Calculated properties

1. hydrogen-terminated silicon (100)-(2×1) with one hydrogen atom at each end of every dimer, band of the bend of SiH bonded to three Si (6 modes per cell) at the reacting site before the step Si-H* + Si(nPr)Cl3 → Si-Si(nPr)Cl2* + HCl, cell covering 1.2 square nanometres: r²SCAN+rVV10 (remark: not checked against measurements; this method's intensities are noisy on Si and Ge, and weak ones by twofold or more) infrared intensity (per cell, field normal to the surface) 0.5 km/mol
2. otherwise hydrogen-covered germanium (110) face, band of the bend of GeH bonded to three Ge (4 modes per cell) at the reacting site after the step SiH2Cl2(g) → SiHCl2* + H* (at two bonded surface atoms (bare Ge and bare Ge)), cell covering 1.4 square nanometres: rev-vdW-DF2 (remark: not checked against measurements; the product may have lower forms) infrared intensity (per cell, field normal to the surface) 2.0 km/mol
3. α-cristobalite SiO2(101) with 4.9 NH2 per nm², band of the symmetric C-H stretch of CH3 bonded to C (3 modes per cell) at the reacting site after the step N-H* + Hf(NEtMe)4 → N-Hf(NEtMe)3* + HNEtMe, 1.6 nm² cell: GGA-PBEsol (remark: not checked against measurements; one of several forms of this termination; the product may have lower forms; rough, from few k-points) infrared intensity (per cell, summed over both in-plane directions) 100 km/mol
4. hydroxylated α-Al2O3(0001) slab bearing 15.3 bridging OH per square nanometer of surface, band of the bend of OH bonded to two Al (the highest in wavenumber of 4 such; one mode per cell) at the reacting site before the step O-H* + SiMe3Cl → O-SiMe3* + HCl, cell covering 1.4 square nanometres: GGA-PBEsol (remark: not checked against measurements; rough, from few k-points) infrared intensity (per cell, summed over both in-plane directions) 83 km/mol
5. β-Si3N4(0001) with surface densities of 6.0 nm⁻² for NH2 and 6.0 nm⁻² for NH, band of the Si-N stretch of NH2 bonded to Si (mixed with the motion of the slab's own bonds; 2 modes per cell) at the reacting site before the step N-MoF5* + NH3 → N-MoF4(NH2)* + HF (earlier: MoF6 binds at N-H and loses F as HF; one surface proton had also moved), cell covering 1.5 square nanometres: GGA-PBEsol (remark: not checked against measurements; rough, from few k-points) infrared intensity (per cell, summed over both in-plane directions) 90 km/mol
6. hydroxylated m-HfO2(-111) surface (OH coverage: 2.3 nm⁻² terminal, 2.3 nm⁻² bridging), band of the O-H stretch of hydrogen-bonded OH bonded to two Hf (the higher in wavenumber of 2 such; one mode per cell) at the reacting site after the step O-H* + Hf(OMe)4 → O-Hf(OMe)3* + MeOH, cell covering 1.3 square nanometres: GGA-PBEsol (remark: not checked against measurements; the product may have lower forms) infrared intensity (per cell, field normal to the surface) 41 km/mol
7. (0001) surface of AlN with three quarters of the outermost aluminum atoms bonded to NH2 and the remainder to NH3, band of the wag of NH2 bonded to Al (mixed with the torsion of NH2 bonded to Al; motion of the slab's own bonds; the 3rd highest in wavenumber of 3 such; 6 modes per cell), cell covering 1.0 square nanometres: GGA-PBEsol (remark: not checked against measurements; the slab has an unscreened polarization field) infrared intensity (per cell, field normal to the surface) 3.0 km/mol